Task: estimate the r2SCAN meta-GGA result for the (111) CuGa7Pr2 surface (P4mm, #99).
Answer: surface formation energy 0.93 J m-2

Q: What does r²SCAN+rVV10 give for Bi2S5Sr2 (Pnma, #62)?
A: The cell volume per atom is 25.9 Å³ per atom.

Q: What does r2SCAN meta-GGA give for La2MgNi2 (P4/mbm, #127)?
A: The lowest antisite pair formation energy is 1.17 eV.

Q: What does RPBE give for CaMg4Sn2 (R-3m, #166) (remark: −0.10 eV on another face)?
A: The adsorption energy of atomic nitrogen at the GGA-RPBE level is -0.81 eV.

Task: estimate the r²SCAN+U (on a learned potential's structures, which DFT didn't relax again where its forces were small, with any size correction from that potential's own relaxations) result for Ba2GdCu3O7 (Pmmm) (ion: O, by: vacancy, directions: 3) (remark: here with no correction for the supercell's size).
Answer: 3D percolation barrier for vacancy-mediated O migration 1.99 eV

Task: estimate the r2SCAN meta-GGA result for AgAlO4Zn2 (Pmn21, #31).
Answer: ΔEf -1.84 eV per atom

Task: estimate the r²SCAN+rVV10 result for HgI2O2Pb2 (C2/m, #12).
Answer: net magnetic moment μ 0.00 Bohr magnetons per atom

Task: estimate the r²SCAN+rVV10 result for GaS3Y (Cmcm, #63).
Answer: crystal density 3.89 g/cc, E_compound − E_competing phases 46 meV/atom and cohesive energy Ec 4.90 eV per atom

Q: What does r2SCAN meta-GGA give for Bi2Sc6Tc (P-62m, #189)?
A: The net magnetic moment μ is 0.00 Bohr magnetons per atom.

Q: What does r²SCAN+U give for Fe38O39 (P-1, #2)?
A: The net magnetic moment μ is 0.00 Bohr magnetons per atom.

Q: What does r2SCAN meta-GGA give for the (11-21) CeInRh surface (P-62m, #189) (slab: large)?
A: The DFT-r2SCAN adsorption energy of atomic hydrogen is -0.411 eV.

Task: estimate the r²SCAN, against HSE06's band edges result for a Sb_Sn center in O6SnTi2 (P-31m, #162).
Answer: donor level below the CBM 0.44 eV, acceptor level above the VBM 3.03 eV and trap depth of the deepest defect level, relative to the nearest band edge 0.44 eV

Task: estimate the r2SCAN meta-GGA result for GdO4Pd2 (I41/a, #88) (remark: the magnetic order is undecided).
Answer: maximum local magnetic moment 6.88 μ_B, magnetization 0.00 T, magnitude of the spin polarization at the Fermi level 0.00 % and E(lowest non-FM order) − E(FM) -1 meV per magnetic atom

Task: estimate the r²SCAN+rVV10 result for the (001) Al2Ba2Mg15 surface (C2/m, #12) (different surface termination).
Answer: electron work function 3.32 eV

Q: What does HSEsol give for Cl32Mg3SnTl24 (Pm-3m, #221)?
A: The theoretical Eg is 3.13 eV.

Q: What does r²SCAN+rVV10 give for the (100) surface of Be5Te3Se2 (I-4m2)?
A: The surface formation energy is 0.58 J m-2.

Q: What does r²SCAN+rVV10 give for cesium hexahydroperoxostannate (Cs2SnO12H6) (P-3, #147)?
A: The net magnetic moment μ is 0.00 Bohr magnetons per atom.

Task: estimate the r²SCAN+U result for Ba2YV3O11 (P21/c).
Answer: net magnetic moment μ 0.00 Bohr magnetons per atom

Task: estimate the r²SCAN+U+rVV10 result for CdNi2O4 (I41/amd, #141).
Answer: theoretical smallest direct band-gap energy Eg,dir 0.60 eV

Q: What does r2SCAN meta-GGA give for Sb4Tb5Te (Immm, #71) (remark: 4f moments left out)?
A: The net magnetic moment μ is 0.00 Bohr magnetons per atom.

Task: estimate the HSE06 hybrid DFT result for Ta2Pd3Se8 (Pbam).
Answer: theoretical Eg 1.24 eV

Task: estimate the r²SCAN+rVV10 result for AgO2Sc (P63/mmc, #194).
Answer: modulus of rigidity (G) 38 GPa and Young modulus 105 GPa

Task: estimate the r2SCAN meta-GGA result for PSSc2 (R-3m, #166).
Answer: ΔEf -1.97 eV per atom

Task: estimate the r²SCAN+rVV10 result for Na6Fe(SO4)4 (P21/c).
Answer: cell volume per atom 12.1 Å³ per atom